Calculations on Ga4Ni5Nb (P63/mmc) (compare: mixture) with LDA against the same mixture yield an energy in LDA above the mixture of its competing phases of 19 meV per atom. Calculations on ordered AsTe0.75S0.25 (C2/c) with r2SCAN+rVV10 yield a lowest optical vibration at Γ of -32 cm⁻¹ and a highest vibration at Γ, with the longitudinal shift of 347 cm⁻¹. Calculations on UCo2O6 (P-31m) with DFT (r2SCAN) yield a formation energy of -2.15 eV per atom. With DFT (r2SCAN), we obtain for Zn4SbPBr2 (I-4) a calculated band gap of 1.72 eV. With hybrid DFT (HSE06), we obtain for PbSrO2 (C2/c) a calculated band gap of 2.24 eV. With r2SCAN+rVV10, we obtain for Na2HfO6H6 (R-3) a depth of the polar well of 0.0 meV per atom and a barrier to reversing the polarisation of 0.0 meV per atom. With DFT (r2SCAN), we obtain for AsPO4 (Cc) (remark: without LO-TO splitting) a highest zone-center phonon of 1184 cm⁻¹. Calculations on MgLi2Cl4 (Pna21) with DFT (r2SCAN) (remark: without LO-TO splitting) yield a highest zone-center phonon of 416 cm⁻¹. Calculations on OsNbB (P-62m) with DFT (r2SCAN) yield a volume of 12.4 Å³ per atom. With HSE06, of the electrons alone, at long wavelengths, we obtain for brannerite-type Ti2ThO6 a birefringence of 0.094 and a refractive index of 2.146. Calculations on ordered Rb0.5K0.5O (P-62m) with hybrid DFT (HSE06) yield a magnetic moment of 0.00 μB per atom. Calculations on HgI (R-3m) with HSE06+D3 yield a calculated least direct gap of 3.09 eV and a density of 6.56 g/cm³. When HgI (tetragonal, I4/mmm) is measured, the density is 7.7 g/cm³ (X-ray density). With r2SCAN+rVV10, we obtain for SrSiH6 (R-3m) a formation energy of -0.29 eV per atom. With DFT (r2SCAN), we obtain for ScZr2C (P63/mmc) a density of 5.16 g/cm³, a cohesive energy of 6.28 eV/atom and a states at Fermi level of 0.382 per eV per atom. Calculations on Ti2W5Tc (P4/mmm) with a learned potential, harmonic, on a structure that the potential relaxed and DFT didn't yield a lowest optical phonon at Γ (negative if imaginary) by a learned potential of 65 cm⁻¹, a highest phonon at Γ without the LO shift by a learned potential of 311 cm⁻¹, a lowest phonon among the waves that double the cell (negative if imaginary) by a learned potential of 24 cm⁻¹, a most imaginary phonon (negative, or 0 if there is none) by a learned potential of 0 cm⁻¹, a top of the phonon spectrum by a learned potential of 311 cm⁻¹ and a mean phonon frequency by a learned potential of 183 cm⁻¹. With r2SCAN+rVV10, we obtain for LiSrN (Pnma) a magnetic moment of 0.00 μB per atom. With DFT (r2SCAN), we obtain for La2PdIn8 (P4/mmm) a volume of 25.5 Å³ per atom. Calculations on Mg2CaP2 (P-3m1) with r2SCAN+rVV10 yield a volume of 21.4 Å³ per atom. With DFT (r2SCAN), we obtain for RhSrH3 (Pm-3m) a phonon-limited resistivity at 300 K along the best direction in r2SCAN of 2.67 μΩ cm, a ratio of the highest to the lowest resistivity by direction in r2SCAN of 1, a phonon-limited resistivity at 77 K by Ziman's formula in r2SCAN of 0.14 μΩ cm, a rise of the phonon-limited resistivity with temperature at 300 K in r2SCAN of 0.852 % per K, a Drude lifetime of the electrons at 300 K in r2SCAN of 49.7 fs and a plasma energy in r2SCAN of 6.07 eV. With DFT (PBEsol), we obtain for B2 OsHf a product of λ and the phonons' mean square energy of 30 meV² and a logarithmic mean energy of the phonons that couple of 17.5 meV. Calculations on BaB6 (Pm-3m) with DFT (r2SCAN) yield a density of 4.32 g/cm³, an energy above competing phases of -503 meV/atom, a cohesive energy of 6.10 eV/atom and a states at Fermi level of 0.01 per eV per atom. When it is measured, the density is 4.36 g/cm³ (cubic, 289 K). With DFT (r2SCAN), we obtain for Re2W3B4C3 (P3m1) a density of 14.23 g/cm³, an energy above competing phases of 44 meV/atom, a cohesive energy of 7.49 eV/atom and a states at Fermi level of 0.22 per eV per atom. With DFT (r2SCAN), we obtain for SnSrAg2S4 (I222) a density-of-states mass of the electrons of 0.323 mₑ, an electron mass in the lightest direction of 0.224 mₑ, an electron mass in the heaviest direction of 0.485 mₑ, an electrons' distance to the next band at their edge of 1.61 eV, a density-of-states mass of the holes of 0.49 mₑ and a hole mass in the lightest direction of 0.342 mₑ. With r2SCAN, of the electrons alone, we obtain for AgThPO (P4/nmm) a refractive index of 3.585 and a birefringence of 0.622. With DFT (r2SCAN), we obtain for ScCuPbS3 (P21/m) (remark: without LO-TO splitting) a highest zone-center phonon of 311 cm⁻¹. Calculations on Zn4Cu2PdCa2 (C2/m) with PET-OMat, quasi-harmonic to first order (on a structure that the potential relaxed and DFT didn't) yield a mean linear thermal expansion at 300 K by a learned potential of 21.0 10⁻⁶/K and a mean Grüneisen parameter at 300 K by a learned potential of 1.79. Calculations on Cu3Na2KAs2 (R-3m) (temperature: 600, bands: hse06, carriers: electrons, doping: 20) with r2SCAN's bands fitted to HSE06's (with spin-orbit coupling) yield a band gap of the bands used, in HSE06 with spin-orbit coupling of 1.19 eV. Calculations on Cd2Au3Ti2 (I4/mmm) with r2SCAN+rVV10 yield a formation energy of -0.33 eV per atom. Calculations on BeTc2B (Amm2) with DFT (PBE) yield a volume of 10.3 Å³ per atom. With at 0 K, r2SCAN, we obtain for NbCdSrN3 (Cc) a largest clamped Pockels coefficient r of 4.77 pm/V, a largest clamped n³r of 66.4 pm/V and a clamped n³r over the permittivity along the field in the best direction of 4.66 pm/V. With DFT (r2SCAN), we obtain for ScCuZnP2 (P3m1) a magnetic moment of 0.00 μB per atom. With r2SCAN+D4, we obtain for SiBrCl (P21/m) a volume of 30.2 Å³ per atom.